Formula  Case  Theory  Remark  Highest harmonic wavenumber of H [cm-1]  Bader charge of H [e]
an O vacancy holding one H in amorphous In-Ga-Zn oxide (In:Ga:Zn = 3:2:1)  charge -1, with H bonded to In at 1.94 Å, Ga at 2.05 Å, In at 2.29 Å, and 2.59 Å from the nearest O  DFT-r2SCAN  a learned potential made the glass; this method's wavenumbers just missed their lab check  1200  -0.51